Simulation summary

Q: What does AM05 give for monoclinic SnZrPtSTe4Se (Cm) (remark: doubtful: it includes the strain energy of another functional's geometry)?
A: The energy of mixing from SnPt2STe4Se and SnZr2STe4Se in the Cm structure is 8.101 meV/atom.